Simulation summary

According to r²SCAN, an O atom (bonded to 1 In, 1 Ga and 2 Zn at 1.85 to 2.35 Å) in a-InGaZnO4 (defect-free, quenched sample 3) (remark: such values missed their lab check; a learned potential made the glass) has a quadrupole coupling C_Q of ¹⁷O of -2.83 MHz and a field-gradient asymmetry η of 0.03. At the PBEsol on r2SCAN+rVV10 geometries level, perovskite-type CaZrO3 ((001) film at 0% biaxial strain, space group Pnma, pseudocubic axes a ≤ b) (remark: not checked against measurements) shows a mean Born effective charge of Ca along a of 2.45 e, a mean Born effective charge of Ca along b of 2.35 e, a mean Born effective charge of Ca along c of 2.45 e, a mean Born effective charge of Zr along a of 5.85 e, a mean Born effective charge of Zr along b of 5.74 e and a mean Born effective charge of Zr along c of 5.85 e. At the PBEsol level, the band of the bend of SiH bonded to Ge and two Si (2 modes per cell) at the reacting site after the step SiH4(g) → SiH3* + H* (at two bonded surface atoms (bare Ge and bare Ge)) on otherwise H-passivated (110) surface of Si (1.3 nm² cell) (remark: not checked against measurements; the product may have lower forms; rough, from few k-points) shows an infrared intensity (per cell, summed over both in-plane directions) of 550 km/mol. According to ωB97X-D3(BJ), gaseous Zr(GeH3)Cl3 (name: trichloro(germyl)zirconium) has a Hirshfeld charge on the Zr atom of 0.57 e, a Hirshfeld charge on the germyl ligand of -0.10 e and a Hirshfeld charge on each Cl atom of -0.16 e. At the r2SCAN+rVV10 level, the reaction MoOF5* + H2 → MoHF5(OH)* on amorphous HfO2 with 6.7 OH per nm², carrying the product of MoF6 → MoF5* + F* (with one of the surface's O pulled off it and onto the Mo in the product's settled form) (1.19 nm² cell) (remark: one patch of a glass that a learned potential made; the precursor's own reaction is doubtful) shows a H-O distance at the transition state (a bond that the reaction forms) of 1.24 Å, a Mo-H distance at the transition state (a bond that the reaction forms) of 1.84 Å, a H-H distance at the transition state (a bond that the reaction breaks) of 1.02 Å and a lower bound on the transition state's imaginary frequency of 1461 cm-1. According to HSE06, a single F-for-O substitution in amorphous-phase In2O3 (Fermi level at the conduction band minimum, against ½F2 and ½O2) (remark: a learned potential made the glass; not checked against measurements; some sites trap no further electrons) has a standard deviation over sites of the formation energy (charge +1) of 0.34 eV. According to transition-state theory on optB88-vdW//r2SCAN+rVV10, the reaction [C4H10O3Si]H* + MoCl5 → [C4H10O3Si]MoCl4* + HCl at a full inhibitor layer of butyltrihydroxysilane (bound by Si(nBu)(OH)3 → SiC4H11O3* + ½ H2; 5.4 per nm²), less one molecule per cell, on bare tungsten(110) (1.48 nm² cell, gas at 10 Pa) (remark: not checked against measurements; an unconfirmed saddle; each molecule is taken to wait as the bound ion; the adsorbed precursor is ionized, so this holds only at about one per cell; the reference layer relaxed to a lower form; with estimated vibrations) has a Arrhenius activation energy of the reaction from the adsorbed state (400 °C) of 1.25 eV and a log10 of the rate constant of the reaction from the adsorbed state in s⁻¹ (400 °C) of 2.0. According to r2SCAN+rVV10, one H2O molecule in amorphous HfAl2O5 (at one cell's lowest site, centred 2.1 Å from the nearest atom of the undisturbed glass, closest contact H to O 1.38 Å, at rest) (remark: a learned potential made the glass; bonds of the glass change; for the intact gas, which may also react with the glass) has a harmonic wavenumber of the guest with the glass held still (7th highest mode) of 440 cm-1, a harmonic wavenumber of the guest with the glass held still (8th highest mode) of 370 cm-1 and a harmonic wavenumber of the guest with the glass held still (9th highest mode) of 290 cm-1. According to CCSD(T)//ωB97X-D3(BJ), the dissociation of InCl2Br into InCl2 and Br in the gas phase (remark: not checked against measurements) has a bond dissociation energy at 0 K of 3.19 eV. According to r2SCAN+rVV10, monoclinic Hf0.5Zr0.5O2, space group P21/c, doped with aluminum (12.5% of cation sites) and containing 3.12% compensating oxygen vacancies (clamped to the polar phase's (111) plane at -2% biaxial strain, in its own lowest orientation, one quasi-random Hf14Zr14Al4O62 cell) (remark: the monoclinic phase is strongly distorted) has a density of 7.513 g/cm³ and an effective polar phonon frequency of 312 cm-1. According to HSE06, a Mg dopant on a Ga site in β-gallium sesquioxide (on the Ga site with 6 O neighbours at a mean 2.00 Å, net spin 2 μB at charge +1 and 1 μB at charge 0, in a metastable form at charge 0) (remark: from an extrapolated curve; such values missed their lab check) has a relaxation energy (charge +1, from the geometry of charge 0) of 1.04 eV and a Huang Rhys factor (charge +1, from the geometry of charge 0) of 28. At the CCSD(T)//ωB97X-D3(BJ) level, e + SbH2I → I + SbH2+ + 2e (dissociative ionization, gas phase) (remark: not checked against measurements) shows a thermochemical threshold energy at 0 K of 10.62 eV. According to RPBE//r2SCAN+rVV10, the reaction 1/2 I2(g) → I(surface) on initially bare NiSi(010) surface (Pnma, shortest axis b) at an adsorbed I coverage of 10.6 nm⁻² (1.13 nm² cell) (remark: not checked against measurements; a rebuilt layer, which a real surface needn't reach; the starting surface has a lower form) has a mean reaction energy (from zero up to this coverage) of -0.49 eV and a mean reaction energy (from 7.1 per nm² up to this coverage) of 0.29 eV. At the B2GP-PLYP-D3(BJ)//ωB97X-D3(BJ) level, cleavage of the ZrCl–OH bond in gas-phase ZrCl(OH) (remark: not checked against measurements; a ground state's spin is unsure) shows a bond dissociation energy at 0 K of 5.78 eV. According to r2SCAN+rVV10, an N atom (bonded to 2 C and Sn; one of 2 alike) of intact adsorbed Sn(NMe2)4 on bare RuAl(110) (coverage 1.00 per nm²) (remark: partly dissociated, with a bond stretched by over 18%; at best metastable, as a reacted form is lower) has a shortest bond length N-C of 1.44 Å, a longest bond length N-C of 1.45 Å, a bond length N-Sn of 2.06 Å and a height above the adsorbate-free surface's top heavy atom of 3.6 Å. At the ωB97M-V//r2SCAN+rVV10 level, the ligand transfer F* + SiCl4 → Cl* + SiFCl3, which hands Cl to a top Al atom (originally bonded to 2 O and 2 F) on amorphous Al2O3 with 7.2 F/nm² (1.11 nm² cell) (remark: not checked against measurements; one patch of a glass that a learned potential made; the surface is metastable, as it has a lower form) shows an adsorption energy before reaction (negative if bound) of -0.57 eV, a reaction energy (from the separated reactants to the separated products) of -0.32 eV, a reaction energy (from the separated reactants to the adsorbed products, before desorption) of -0.68 eV and a desorption energy of the gaseous product of 0.36 eV. At the r2SCAN+rVV10+SOC level, Sb_Ga in free-standing monolayer GaS (remark: such values missed their lab check) shows a transition level above valence band (0/-1) of 2.27 eV, a transition level below conduction band (0/-1) of 0.53 eV, a transition level relative to the vacuum level (0/-1) of -4.22 eV, a transition level above valence band (-1/-2) of 3.13 eV, a transition level below conduction band (-1/-2) of -0.33 eV and a transition level relative to the vacuum level (-1/-2) of -3.36 eV. According to optB88-vdW, F2 adsorbed on the clean C54 TiSi2(001) surface (coverage 0.64 per nm², reacted: split into 2 × F (on Ti), 1 F-F bond opened) (remark: not checked against measurements; the thin slab distorts; the surface is metastable, as it has a lower form) has a reactive adsorption energy from the gas (negative if exothermic) of -9.41 eV. According to PBE0-D3(BJ)//ωB97X-D3(BJ), gaseous TaCl4(O2CH) (name: tetrachloro(formato)tantalum) (remark: not checked against measurements) has a vertical ionization energy of 10.84 eV, an adiabatic ionization energy of 10.08 eV, a vertical electron affinity of 2.18 eV, an adiabatic electron affinity of 2.43 eV and an anion vertical detachment energy of 2.73 eV. According to B3LYP-D4/C-PCM with no outer waters, aqueous [Zn(C2H3N)(H2O)5]²⁺ (octahedral, singlet, ligand bound by 1 N; ligand, in any protonation state: acetonitrile) has a bond length from Zn to the ligand's N of 2.091 Å, a shortest bond length from Zn to water of 2.130 Å and a longest bond length from Zn to water of 2.145 Å. At the PBE0-D3(BJ)//ωB97X-D3(BJ) level, gaseous WCp(CO)⁺ (triplet, cation of: carbonyl(cyclopentadienyl)tungsten) (remark: the singlet is spin-contaminated, so the true gap is probably about twice this) shows an electronic energy of the singlet relative to the triplet of 0.34 eV. At the harmonic transition-state theory on rev-vdW-DF2 level, surface decomposition of TaBr3* to TaBr2* + Br* on the Si termination of TaSi2(10-12) (remark: this method missed its lab check on barriers) shows a log10 of the backward rate constant in s⁻¹ (300 °C, per site at unit coverages) of 9.3. At the scalar-relativistic PBE0 level, an isolated pair of neutral Be and Os atoms (lowest electronic state found, relative to the separate atoms) (remark: not checked against measurements; lacks spin-orbit coupling, which matters here) shows an interaction energy (1.3 Å apart) of 7.588 eV, an interaction energy (1.4 Å apart) of 3.659 eV, an interaction energy (1.5 Å apart) of 1.160 eV, an interaction energy (1.6 Å apart) of -0.383 eV and an interaction energy (1.8 Å apart) of -1.743 eV. At the HSE06 level, HfO2 (polar orthorhombic, Pca2_1) co-doped with Al on 12.5% and Ge on 6.25% of cation sites, with charge-compensating vacancies on 3.12% of the O sublattice (stress-free, one quasi-random Hf26Al4Ge2O62 cell) (remark: not checked against measurements; the polar phase is strongly distorted; uncertain, as one strain is very soft) shows a Hill bulk modulus of 173 GPa and a Hill shear modulus of 71 GPa. At the HSE06 level, an H at an O vacancy site in amorphous Ga Zn oxide with Ga and Zn in the atomic ratio 1:2 (mean over 4 sites with 1 Ga + 2 Zn around the site) (remark: a learned potential made the glass; not checked against measurements; leaves out levels buried in the valence band; some of its traps are shallow in r2SCAN, and may ionise in a larger cell) shows a filled Kohn-Sham defect level relative to the conduction band minimum (charge -1) of -1.24 eV. At the r²SCAN level, an O atom (bonded to 3 Ga; 2.77 Å from the defect) at an O vacancy holding one H (charge -1; as H on metal; the missing O was bonded to 2 Ga and 1 Zn; nearest metals Ga at 1.3 Å, Ga at 2.0 Å, Zn at 2.1 Å, Ga at 3.1 Å and Ga at 3.3 Å) in amorphous Ga-Zn oxide (Ga:Zn = 2:1) (remark: such values missed their lab check; a learned potential made the glass; metals trap two of the electrons, and in HSE06 such forms are almost never as stable as charge +1) shows a quadrupole coupling C_Q of ¹⁷O of 6.28 MHz and a field-gradient asymmetry η of 0.27. At the r2SCAN + T-matrix and Boltzmann transport level, a Ta dopant on a Si site in 3C-carborundum (#216) (charge +1, no free-carrier scattering) (remark: this method missed its lab check on dopants that give free carriers; the defect's scattering is probably a little low) shows a lattice thermal conductivity at 300 K (1e17 defects/cm³) of 498 W/(m K), a lattice thermal conductivity at 300 K (1e18 defects/cm³) of 461 W/(m K), a lattice thermal conductivity at 300 K (1e19 defects/cm³) of 354 W/(m K) and a lattice thermal conductivity at 300 K (1e20 defects/cm³) of 166 W/(m K). According to r2SCAN+rVV10, the reaction Si-O + HF → Si-F + H-O of one molecule with one Si-O bond in borophosphosilicate glass with three B and two P to 14 Si (modelled as Si28B6P4O75) (at one 1.6 Å bond picked for a low transition state, with the attacked Si bonded to 4 O, and the leaving O to 2 Si at an angle of 138° to the bond) (remark: not checked against measurements; the glass is a bond-switching model) has an energy of the molecule beside the bond before it reacts (relative to the free gas and the empty glass) of -0.41 eV. At the r²SCAN level, copper (#225) (under a constant hydrostatic pressure of 4 GPa, in shear on (111) along [11-2], other stresses relaxed, stress and strain counted from the hydrostatic state) shows a volume change (at 1.4% shear strain) of 0.0 %, a volume change (at 3.5% shear strain) of 0.0 %, a volume change (at 7% shear strain) of 0.1 %, a volume change (at 10.5% shear strain) of 0.2 %, a volume change (at 12.2% shear strain) of 0.2 % and a volume change (at 14% shear strain) of 0.3 %. According to r2SCAN+rVV10, P21/c monoclinic HfO2 with 6.25% Al and 6.25% Y cation-site substitution and 3.12% compensating O-site vacancies (stress-free, one quasi-random Hf28Al2Y2O62 cell) (remark: not checked against measurements) has a mean optical permittivity of 4.41. At the harmonic transition-state theory on r2SCAN+rVV10//rev-vdW-DF2 level, Al(CH3)3I* dissociation into Al(CH3)2I* and CH3* on the Al-terminated θ-CuAl2(001) surface (remark: the same calculation in rev-vdW-DF2 missed its lab check on barriers) shows a log10 of the forward rate constant in s⁻¹ (200 °C) of 8.2, a log10 of the forward rate constant in s⁻¹ (300 °C) of 9.1, a log10 of the forward rate constant in s⁻¹ (400 °C) of 9.7 and a log10 of the backward rate constant in s⁻¹ (300 °C, per site at unit coverages) of 3.9. According to LAK, lutetium nickel boride (LuNi4B) (#191) (remark: not checked against measurements) has a ballistic conductance per area (across the (0001) plane) of 0.660 ×10¹⁵ S/m², a ballistic conductance per area (across the (10-10) plane) of 0.364 ×10¹⁵ S/m², a ballistic conductance per area (across the (11-20) plane) of 0.368 ×10¹⁵ S/m², a ballistic conductance per area (across the (10-11) plane) of 0.509 ×10¹⁵ S/m² and a ballistic conductance per area (mean over all planes) of 0.504 ×10¹⁵ S/m².